Computed values

r²SCAN+rVV10 run on triclinic C13H17NO3 (space group P-1) finished: mean Bader basin volume (C) = 9.6 Å³, mean Bader basin volume (H) = 6.0 Å³, mean Bader basin volume (O) = 16.1 Å³, mean Bader basin volume (N) = 10.4 Å³
r2SCAN run on Sc3Ag (space group Immm) finished: mean Bader basin volume (Sc) = 16.2 Å³, mean Bader basin volume (Ag) = 34.4 Å³